Computed values

## Si(111), with one Cl on each top Si atom, etch step (*Si)2SiCl2 + Cl(g) → (*Si)SiCl3 + *Si• (Cl• breaking the Si-Si back bond; once the site has reacted with 1 Cl2), 1.15 nm² cell
r²SCAN+rVV10 results
remark: an adsorbed atom starts beneath the surface; includes the strain of a crowded layer; without the halogen atom's spin-orbit coupling
zero-point energy contribution to the adsorption energy prior to reaction: 0.01 eV